DFT results

1. hydroxylated m-HfO<sub>2</sub>(-111) with 2.3 terminal OH, 2.3 bridging OH and 2.3 H<sub>2</sub>O per nm², F atom (bonded to Hf of the surface) of reacted F2 (split into 2 × F (on Hf)), surface concentration Γ = 0.76 nm⁻²: r2SCAN ΔSCF on r2SCAN+rVV10 geometries (remark: its lab check passed, but had no case like this; other products may be lower) E<sub>B</sub>(F 1s) (adsorbate-free surface E<sub>vac</sub> = 0, calibrated to one experimental line) 688.41 eV